First-principles data

crystal	space group	theory	average DOS within approximately ±0.2 eV of the Fermi level [states/eV per atom]	electron spin polarization in an energy window around EF [%]	highest spin moment of any atom [μB]
Co6PdNi	Pmm2, No. 25	r2SCAN-L	0.907	-70.22	1.773